Simulation summary

reactant complex of the gas-phase ligand exchange Rh(C2H4)2Cp + AlH3 → RhH(C2H4)2 + AlH2Cp, in the singlet electronic state | ωB97X-D3(BJ) | distance between the Al and C atoms that become bonded in the reaction: 2.93 Å | Al-C Mayer bond order (bond formed by the reaction): 0.07
gaseous AlMe(SiH3), name: methyl(silyl)aluminium | ωB97X-D3(BJ) | distance between Al and C: 1.966 Å | distance between Al and Si: 2.464 Å | C-Al-Si bond angle: 119 deg